Calculated properties

TM gives ordered Zr0.5Ti2.5GaO (Amm2) a density of electronic states g(E) within roughly 0.2 eV on either side of the Fermi level of 0.634 states/eV per atom.

OFR2 predicts that Sc2Cu6Ge (C2/m) (under uniaxial strain of +3% in the [100] direction) has a density of electronic states g(E) within roughly 0.2 eV on either side of the Fermi level of 0.440 states/eV per atom.